First-principles data

amorphous In-Ga oxide (In:Ga = 1:5), O atom (bonded to 3 Ga; 3.50 Å from the defect) at an O vacancy holding one H (charge -1; as H on metal; the missing O was bonded to 1 In and 2 Ga; nearest metals In at 1.8 Å, Ga at 2.0 Å, Ga at 2.2 Å, Ga at 3.3 Å and Ga at 3.5 Å) by HSE06 on r2SCAN geometries (remark: such values missed their lab check; a learned potential made the glass; metals trap two of the electrons, and in HSE06 such forms are almost never as stable as charge +1) -> quadrupole coupling C_Q of ¹⁷O 5.72 MHz
O vacancy with added 2 H near the interface of SiO2 on the polar faces of 4H-SiC, 5.0 Å into the a-SiO2 from interface 1, (0001) Si face of 4H-SiC in contact with SiO2 by hybrid DFT (HSE06) (remark: one site in one model; the passivant doesn't stay bonded at the defect; this method missed its lab check) -> isotropic Si-29 hyperfine coupling of the atom with the most spin (charge state +3) -1167.8 MHz
F-terminated Si(100)-(2×1) (one F per dimer atom), etch step (*Si)2(*SiF)SiF + HF(g) → (*Si)2SiF2 + *SiHF (HF breaking the Si-Si dimer bond; biaxially strained by +2%), 1.23 nm² surface cell by transition-state theory on r2SCAN+rVV10 (remark: this method missed its lab check on barriers) -> log10 of the rate constant of crossing the barrier in s⁻¹ (from the adsorbed state, 25 °C) -12.5, log10 of the rate constant of crossing the barrier in s⁻¹ (from the adsorbed state, 250 °C) -1.8, log10 of the rate constant of crossing the barrier in s⁻¹ (from the adsorbed state, 600 °C) 3.9
Ir(Me-amd)(CO)2(g) + O(g) → Ir(CH3NC(CH3)NCH2)(CO)2(g) + OH(g), Me-amd: N,N'-dimethylacetamidinate by ωB97X-D3(BJ) -> C-H distance (reacting bond in the first reactant) 1.10 Å, C-H Mayer bond order (reacting bond in the first reactant) 0.95, Hirshfeld charge on the Ir in the first reactant 0.06 e, Hirshfeld charge on the C at the reaction site in the first reactant -0.07 e
SiO2 α-cristobalite (101) surface with 4.9 Si–H/nm², recoil ejection of Si from the surface, kick along the outward normal to the Si atom, which has 4 Si-O bonds to the surface and lies 2.36 Å below the highest atom, 1.63 nm² cell at 0 K, one trajectory after a recoil of 30.41 eV, the departing fragment being the kicked atoms with any ligands that hung on them, less any that have broken away by r2SCAN molecular dynamics -> magnetic moment within the departing fragment's atomic spheres (at 37.11 fs) 0.18 μB, magnetic moment within the departing fragment's atomic spheres (at 46.88 fs) 0.26 μB, magnetic moment within the departing fragment's atomic spheres (at 60.88 fs) 0.22 μB, magnetic moment within the departing fragment's atomic spheres (at 97.14 fs) 0.22 μB, magnetic moment within the departing fragment's atomic spheres (at 127.14 fs) 0.16 μB
Ta_3/ML-WS2 (ML = monolayer), most stable cluster geometry obtained, surface reaction not included by r2SCAN+rVV10 (remark: this method missed its lab check; the intact adatom is only metastable; rests on an intact structure that is metastable against reacting with the surface) -> binding energy per atom against isolated adatoms (positive if bound) 2.36 eV
reaction Rh(CH2CHCH2)(CO)2* → Rh(CH2CCH2)(CO)2* + H* on Si-terminated MnP-type RhSi(011) (axes b < a < c) precovered with 7.6 CH3 per nm², surface cell area 1.58 nm² by harmonic transition-state theory on r2SCAN+rVV10//rev-vdW-DF2 (remark: the same calculation in rev-vdW-DF2 missed its lab check on clean surfaces' barriers; the layer rearranges into a higher form than its reference, and a lower one may exist; the barrier may be far too high, as the path may not begin at the reactant's lowest pose; the search may have missed a lower arrangement of the layer; the barrier may be too low, as DFT didn't follow the whole path; may be too fast, as any rise to the separated fragments isn't counted) -> log10 of the forward rate constant in s⁻¹ (200 °C) -6.9, log10 of the forward rate constant in s⁻¹ (300 °C) -3.1, log10 of the forward rate constant in s⁻¹ (400 °C) -0.5
HfB2 [P6/mmm], Mg in solid solution, Δμ_i ≤ 0 and vacancy E_f ≥ 0 as the only bounds on the rich limits, no limits from other compounds by PBEsol on r2SCAN geometries (remark: not checked against measurements; may not be converged with the cell's size; this route is in doubt) -> equilibrium activation energy of diffusion as an interstitial, from its most stable site (Hf-rich) 10.87 eV, equilibrium activation energy of diffusion as an interstitial, from its most stable site (B-rich) 14.11 eV
gallium zinc oxide (amorphous, 5 Ga per 1 Zn), O atom (bonded to 2 Ga and 1 Zn; 3.91 Å from the defect) at interstitial H (charge -1; as H on metal; nearest metals Zn at 1.7 Å, Ga at 1.7 Å, Zn at 2.8 Å, Ga at 3.1 Å and Ga at 3.1 Å) by HSE06 on r2SCAN geometries (remark: such values missed their lab check; a learned potential made the glass; usually not the lowest form at this charge) -> quadrupole coupling C_Q of ¹⁷O 5.92 MHz
CH3CH(CH2)OH_ads on platinum (111) by optB88-vdW//rev-vdW-DF2 (remark: the same calculation in rev-vdW-DF2 missed its lab check) -> formation energy (against CH4(g), H2O(g) and H2(g)) 1.70 eV
gaseous GeF2Cl2, name: dichlorodifluorogermane by G0W0@ωB97X-D3(BJ)//ωB97X-D3(BJ) -> binding energy of occupied level 1 (counted from the highest, with levels of like energy grouped) 13.0 eV, binding energy of occupied level 2 (counted from the highest, with levels of like energy grouped) 13.4 eV, binding energy of occupied level 3 (counted from the highest, with levels of like energy grouped) 13.6 eV, binding energy of occupied level 4 (counted from the highest, with levels of like energy grouped) 14.5 eV, binding energy of occupied level 5 (counted from the highest, with levels of like energy grouped) 15.5 eV, binding energy of occupied level 6 (counted from the highest, with levels of like energy grouped) 15.7 eV
short-circuited Ru(0001)/HfO2(111)/Ru(0001) capacitor with a polar Pca2_1 film, 6 cation planes thick, hcp Ru strained to fit the film, abrupt single-domain model, polarization counted from cubic fluorite, with 1/2 H added for each outermost cation at its top interface by LDA on r2SCAN+rVV10 geometries (remark: not checked against measurements; such voltages were far off in lab checks, mostly with the wrong sign) -> built-in voltage (top electron barrier minus bottom, at zero displacement field) 0.00 V
monoclinic ZrO2 [P21/c], Au-for-Zr substitution, charge -2, spin 1/2, about C1 symmetry, nucleus: O with 4 Zr at 2.11 to 2.28 Å, 4.49 Å from the atom with the most spin by hybrid DFT (HSE06) -> net p spin on the atom (in its PAW sphere) 0.007 electrons
reaction Ir(C2H4)2(Cp)* → Ir(C2H4)2* + (Cp)* on Ir(111) precovered with 5.0 O per nm², surface cell area 1.61 nm² by optB88-vdW//rev-vdW-DF2 (remark: the same calculation in rev-vdW-DF2 missed its lab check on clean surfaces' barriers; the saddle is mainly another motion than the bond's breaking) -> activation barrier from the adsorbed reactant 1.09 eV
initially bare Cu(111), then modified (added I: 6.1 per nm²), recoil ejection of CuI from the surface, kick along the outward normal to the group CuI as a whole with ligands that it shared with its neighbours, which has 9 Cu-Cu and 2 I-Cu bonds to the surface and whose Cu lies 2.22 Å below the highest atom, 0.66 nm² cell at 0 K by r2SCAN molecular dynamics (remark: not checked against measurements) -> outward kinetic energy left to the CuI once it has escaped (estimated after a recoil of 5.973 eV) 0.17 eV, outward kinetic energy left to the CuI once it has escaped (estimated after a recoil of 6.237 eV) 0.63 eV, outward kinetic energy left to the CuI once it has escaped (estimated after a recoil of 6.796 eV) 1.48 eV
adsorbate-free rutile-type TiO2(110), ordered monolayer of the carboxylic acid C12H24O3 (R-COOH → RCOO* + H*, R = 11-hydroxyundecyl, H* on a surface anion), molecules packed at 2.61 per nm², 1 to a cell by rev-vdW-DF2 (remark: this kind of calculation missed its lab check; sensitive to the slab's thickness; such tilts were far too large) -> tilt of the tails from the surface normal 64 degrees
the reaction Al(CH3CH(CH2)CH3)2(EtCp)* → Al(CH3CH(CH2)CH3)(EtCp)* + CH3CH(CH2)CH3* on Al-terminated NiAl(100) by r2SCAN+rVV10//rev-vdW-DF2 (remark: this method puts whole depositions too far uphill; a bond is so stretched that an adsorbate may be little more than its pieces; an adsorbate's ring lies on the surface, and has nearly left its metal) -> reaction energy (each species adsorbed separately) -0.55 eV
substitutional Al on Ir sites at the IrAl(110)/O-terminated α-quartz SiO2(0001) coincidence interface, interface supercell with 10:6 surface cells, twist 0°, SiO2 strain components 1.4% and -0.6%, 1 antisite atom per 1.27 nm² by DFT (PBEsol) (remark: not checked against measurements; an idealized interface, with no sites tried inside the SiO2; the partner has distorted) -> segregation energy from a substitutional site in bulk IrAl (negative if bound) (most stable site) -4.90 eV
monoclinic HfO2 [P21/c], N-for-O substitution neighboring a Sc-for-Hf substitution, charge +1, spin 1/2, on the O site with 3 Hf at a mean 2.08 Å, about C1 symmetry, nucleus: Sc with 6 O at 2.05 to 2.26 Å and 1 N at 2.13 Å, part of the defect, 2.13 Å from the atom with the most spin by r2SCAN on HSE06 geometries (remark: not checked against measurements) -> quadrupole coupling eQVzz/h of ⁴⁵Sc 22.1 MHz
Cu2Al3 [P-3m1], N at a vacancy of Cu near Cu on Al's site, replacing one 1a Al atom by RPBE (remark: not checked against measurements; may depend on the cell's size) -> formation energy relative to that of interstitial N next to a vacancy of Al, vacancy on the 1a Al site -1.08 eV
gas-phase reaction Ru(EtCp)(dmpd) + Si(NH2)4 → Ru(EtCp)(NH2) + Si(NH2)3(CH(C(CH2)(CH3))2), second reactant: a molecular model of an amino group; surface modeled: silicon nitride; dmpd: 2,4-dimethylpentadienyl by transition-state theory with Eckart tunneling on PBE0-D3(BJ)//ωB97X-D3(BJ) (remark: not checked against measurements; another of the model's groups binds in the highest saddle, which may lie too low) -> log10 of the rate constant in cm³ molecule⁻¹ s⁻¹ (100 °C, high-pressure limit) -47.7, log10 of the rate constant in cm³ molecule⁻¹ s⁻¹ (200 °C, high-pressure limit) -39.9, log10 of the rate constant in cm³ molecule⁻¹ s⁻¹ (300 °C, high-pressure limit) -35.9, log10 of the rate constant in cm³ molecule⁻¹ s⁻¹ (400 °C, high-pressure limit) -33.0
antimony-doped 2H-MoTe2 (P63/mmc) at a doping level of 5.4×10²⁰ atoms/cm³ (2.08% Te-site substitution), layered bulk crystal, periodic neutral dopants, pristine r2SCAN+rVV10 cell, no SOC by LAK on r2SCAN+rVV10 geometries (remark: not checked against measurements; the sampled k-points may miss some valleys) -> Fermi level below the valence band edge 0.082 eV, Fermi level below the conduction band edge 0.961 eV
Ge [Fd-3m], ordered alloy formed by replacing 1 out of every 16 Ge atoms with Pb, neutral Ge15Pb supercell, space group F-43m, (111)[11-2] shear, all other stress components relaxed by DFT (r2SCAN) -> true shear stress (at 21% shear strain) 4.99 GPa, true shear stress (at 24.5% shear strain) 5.03 GPa, true shear stress (at 28% shear strain) 5.10 GPa, true shear stress (at 31.5% shear strain) 5.10 GPa, true shear stress (at 35% shear strain) 5.02 GPa, true shear stress (at 38.5% shear strain) 4.74 GPa
β-Ga2O3 [C2/m], Cl on O's site next to Mg on Ga's site, in its lowest form at each charge by DD-r2SCAN (remark: not checked against measurements) -> relaxation volume (charge +1, Fermi level at the valence band top) 13.4 Å³, relaxation volume (charge +1, Fermi level at the conduction band bottom) 20.6 Å³
bare Mo(110), Br atom (bonded to 3 Mo of the surface) of adsorbed atomic Br, coverage 0.89 per nm² by PBEsol ΔSCF on r2SCAN+rVV10 geometries (remark: not checked against measurements) -> core-level Br 3d5/2 binding-energy shift (relative to Br bonded to H in gaseous HBr, after adding the adsorbate-free surface's work function) -2.89 eV
reaction Ru(CH2CHCHCH2)(PhEt)* → Ru(CH2CHCHCH)(PhEt)* + H* on Ru(10-15) precovered with 1.2 PhEt per nm², 1.69 nm² cell, PhEt: ethylbenzene by harmonic transition-state theory on r2SCAN+rVV10//rev-vdW-DF2 (remark: the same calculation in rev-vdW-DF2 missed its lab check on clean surfaces' barriers; may be too fast, as any rise to the separated fragments isn't counted) -> log10 of the reaction probability per collision from the gas (300 °C, if the layer doesn't block it) 0.0
amorphous Si3N4 surface terminated with 4.3 NH2 and 4.3 NH per nm², etch step (*N)2SiF2 + HF(g) + H2O(g) → (*N)SiF3 + *NH + H2O(g) (HF breaking the Si-N back bond, with H2O as the proton's relay; once the site has reacted with 1 HF), site: Si, initial bonds: F 1.59 Å, F 1.61 Å, N 1.73 Å, N 1.75 Å, bond broken: 1.73 Å, cell area: 1.16 nm² by r2SCAN+rVV10 (remark: this method missed its lab check on barriers; a proton is already shared or passed in the adsorbed state; its edge-sharing tetrahedra may be unusually reactive; one patch of a glass that a learned potential made; one site of one small amorphous model; the surface is metastable, as it has a lower form) -> activation barrier (from the adsorbed state) 1.46 eV
the aqueous cleavage of the Zr-O bond of Zr(OH)F2-OZr(OH)3 (a cluster model of ZrO2) by H3PO4, 3 further explicit waters, etchant at 1 mol/L, a path on which the metal first binds the new group by ωB97M-V/C-PCM//B3LYP-D4 (remark: this method missed its lab check; the change with temperature is unreliable; the metal has fewer neighbors than in many solids, so may react far more easily than its film; the metal may hold too few waters; ωB97M-V's barriers on metals are below measured ones; forms with a further bridge, which can be much lower, were left out) -> log10 of the Eyring rate per bond in s⁻¹ (80 °C, 1 mol/L of etchant) 4.1, log10 of the Eyring rate per bond in s⁻¹ (160 °C, 1 mol/L of etchant) 5.4
protolysis reaction Ti(CH3)Cl3(g) + CH3CH(CH3)OH(g) → Ti(CH3CH(CH3)O)Cl3(g) + CH4(g) by transition-state theory with Eckart tunneling on PBE0-D3(BJ)//ωB97X-D3(BJ) (remark: the same calculation in ωB97M-V missed its lab check on rates) -> log10 of the rate constant in cm³ molecule⁻¹ s⁻¹ (100 °C, high-pressure limit) -18.4, log10 of the rate constant in cm³ molecule⁻¹ s⁻¹ (200 °C, high-pressure limit) -17.9, log10 of the rate constant in cm³ molecule⁻¹ s⁻¹ (300 °C, high-pressure limit) -17.6, log10 of the rate constant in cm³ molecule⁻¹ s⁻¹ (400 °C, high-pressure limit) -17.3
perovskite BaTiO3 with 1 La and 1 Na both substituting for Ba per 8 formula units, lowest-energy config. found, stress = 0, SG Cm, pseudocubic a ≤ b ≤ c by r2SCAN+rVV10 (remark: not checked against measurements; the cell is polar, so this may be a frozen ferroelectric's response; includes local shifts around the defects) -> ionic polarization from formal charges 21.6 μC/cm²
interstitial hydrogen near the interface of SiO2 with Si0.5Ge0.5(001) pseudomorphically strained to Si, z = 1.1 Å into a-SiO2 (z = 0 at interface 2), nearest bonded atoms 1 O at q = +1 and 1 Si at q = -1 by TASK (remark: one site in one model; shallow levels aren't counted; its rebonding leaves an atom further out short of a bond) -> stable charge with the Fermi level at the VBM of Si0.5Ge0.5 0.00 e, stable charge with the Fermi level at the CBM of Si0.5Ge0.5 -1 e
Zn on Al's site near the interface of amorphous Al2O3 on amorphous In3GaZn2O8, 1.2 Å into the amorphous Al2O3 from interface 2, at a site bonded to 4 O, Fermi level at the VBM of amorphous In3GaZn2O8, against hcp Zn and fcc Al by HISS (remark: one site in one model; a hybrid's energy for a metal is a doubtful reference; not checked against measurements) -> formation energy (charge +1) 4.69 eV, formation energy (charge 0) 6.16 eV, formation energy (charge -1) 7.27 eV